Computed values

| compound | space group | method | remark | result | experiment |
|---|---|---|---|---|---|
| Ir<sub>2</sub>NiCoAl<sub>4</sub> | Cmmm, no. 65 | PBEsol | - | elastic Debye temperature 467.3 K | - |
| Fe<sub>2</sub>AlGa<sub>3</sub> | C2, no. 5 | PBEsol | doubtful | elastic Debye temperature 465.4 K | - |
| K<sub>4</sub>ZnNiSe<sub>4</sub> | C2/m, no. 12 | PBEsol | - | elastic Debye temperature 214.6 K | - |
| NaAgGa<sub>2</sub>Te<sub>4</sub> | I-4, no. 82 | AM05 | - | elastic Debye temperature 149.5 K | - |
| W<sub>2</sub>Ru<sub>3</sub>Cu<sub>3</sub> | Amm2, no. 38 | PBEsol | - | elastic Debye temperature 408.0 K | - |
| Hf<sub>2</sub>CN<sub>4</sub> | P-3m1, no. 164 | PBEsol | - | elastic Debye temperature 290.9 K | - |
| WRh3 | Pm-3m | PBEsol | - | elastic Debye temperature 477.2 K | - |
| Ba<sub>3</sub>OS<sub>2</sub> | P-3m1, no. 164 | LDA | - | elastic Debye temperature 249.7 K | - |
| BaYS2F | P4/mmm | PBEsol | - | elastic Debye temperature 339.8 K | - |
| Ti<sub>3</sub>Rh | Fm-3m, no. 225 | PBEsol | not the ground state | elastic Debye temperature 380.3 K | - |
| CsRb<sub>2</sub>I<sub>3</sub> | P-3m1, no. 164 | PBEsol | - | elastic Debye temperature 103.6 K | - |
| YHfAu<sub>2</sub>Ge<sub>2</sub> | P-3m1, no. 164 | PBEsol | - | elastic Debye temperature 234.7 K | - |
| Y<sub>4</sub>PAsBi<sub>2</sub> | P2/m, no. 10 | PBEsol | - | elastic Debye temperature 269.5 K | - |
| AgAlTe<sub>2</sub>O<sub>8</sub> | C2/m, no. 12 | PBEsol | - | elastic Debye temperature 270.6 K; hole mass (harmonic mean over directions) 2.678 m_e | - |
| BaCa2Zn2 | Cmmm | HISS | - | elastic Debye temperature 205.6 K | - |
| WRu<sub>2</sub>Ga | P4/mmm, no. 123 | PBEsol | - | elastic Debye temperature 403.1 K | - |
| Pd<sub>4</sub>CuIn | P3m1, no. 156 | PBEsol | - | elastic Debye temperature 250.2 K | - |
| Cu<sub>2</sub>CdGeS<sub>2</sub>Se<sub>2</sub> | Fmm2, no. 42 | CAM-B3LYP | - | elastic Debye temperature 290.1 K | - |
| CsNaAg2Te2 | P-3m1 | PBEsol | - | elastic Debye temperature 171.4 K | - |
| Mo2IrRh | P4/mmm | PBEsol | - | elastic Debye temperature 491.9 K | - |
| Sc<sub>2</sub>AlSiGe | Imm2, no. 44 | PBEsol | - | elastic Debye temperature 504.0 K | - |
| CsRbMg2As2 | P4mm | PBEsol | - | elastic Debye temperature 215.0 K | - |
| GeS4Tl2Zn | I-42m, no. 121 | LDA | - | elastic Debye temperature 195.4 K | - |
| Ba<sub>2</sub>ScZrO<sub>6</sub> | Fm-3m, no. 225 | PBEsol | - | elastic Debye temperature 495.5 K | - |
| AlGaSe4Sr | Ama2, no. 40 | PBEsol | - | elastic Debye temperature 237.3 K | - |
| TiB | Pnma | r2SCAN | - | elastic Debye temperature 984.2 K | Debye temperature = 662 K (calorimetric, traces of TiB2, low-temperature specific heat) |
| Li2SrS2 | P-3m1 | PBEsol | - | elastic Debye temperature 418.3 K | - |
| SrLaFe<sub>2</sub>O<sub>6</sub> | Fm-3m, no. 225 | SevenNet-l3i5 (machine-learned potential) | - | elastic Debye temperature 445.9 K | - |
| VTa<sub>2</sub>Nb<sub>2</sub> | C2/m, no. 12 | PBEsol | - | elastic Debye temperature 265.1 K | - |
| GaAlN<sub>2</sub> | C2/m, no. 12 | PBEsol | - | elastic Debye temperature 690.2 K | - |
| Na<sub>3</sub>Cu<sub>2</sub>AuC<sub>6</sub> | C2/m, no. 12 | PET-MAD-S 1.6 (machine-learned potential) | - | elastic Debye temperature 319.6 K | - |
| LiSrAs | P4/nmm, no. 129 | LDA | - | elastic Debye temperature 330.4 K | - |